First-principles data

We ran DFT (PBEsol) on LiSn2Cl5 (P1) (+2% biaxial strain in the (001) plane) and found that its cell volume per atom is 27.5 Å3/atom. We ran BEEF-vdW on Mg2Sc6O (Fm-3m) and found that its bulk modulus is 62 GPa. We ran PET-OMat-S (machine-learned potential) on Cu5Rh7 (P3m1) and found that its bulk modulus is 192 GPa. We ran r2SCAN meta-GGA on BaSb3 (P21/c) (-2.4% biaxial strain in the (001) plane) and found that its elastic strain energy is 5.895 meV per atom and its mean biaxial stress (tension positive) is -1.050 GPa. When Sb₃S₄ (P6₃/m, No. 176) is calculated with PET-OMAD-S (machine-learned potential), the GH is 16.45 GPa, the Young's modulus (Voigt–Reuss–Hill average) is 43.05 GPa, the stiffness matrix element C11 is 54.97 GPa, the stiffness matrix element C12 is 20.25 GPa, the stiffness matrix element C13 is 33.70 GPa and the stiffness matrix element C33 is 54.42 GPa. We ran r2SCAN meta-GGA on thallium(I) nitrite (TlNO₂) (P3₁21, No. 152) and found that its cell volume per atom is 16.3 Å3/atom. When NbRu5CoAl5 (I-4m2) is calculated with DFT (PBEsol), the bulk modulus is 222 GPa. We ran optB88-vdW on MgIn₂HfO₆ (R-3, No. 148) (uniaxial strain ∥ [1-100]: -1.5%, transverse dimensions constant) and found that its conduction-band effective mass is 0.34 m_0. We ran r2SCAN meta-GGA on Fe₆In₂SnPb₃ (Imm2, No. 44) (at p = 6 GPa) (remark: not the ground state) and found that its net magnetic moment μ is 1.15 μB per atom. When Ga₃TiSn₂N₂ (P3m1, No. 156) (in the Sc₃TiSn₂N₂ lattice) is calculated with HSE06 hybrid DFT, the computed band-gap energy is 0.00 eV. We ran DFT (PBEsol) on PtZn (Pmmn, No. 59) and found that its density is 15.16 g/cc, its ⟨dNN⟩ is 2.607 Å, its unit-cell parameter a is 2.767 Å, its lattice parameter b is 3.853 Å, its c lattice constant is 5.352 Å and its average Pt-site bond length (12 nearest neighbors) is 2.742 Å. When gallium antimonate (GaSbO₄) (C2/m, No. 12) is calculated with r2SCAN meta-GGA, the minimum first-shell distance around Ga is 1.819 Å and the distance from gallium to the furthest atom in its first coordination sphere is 2.226 Å.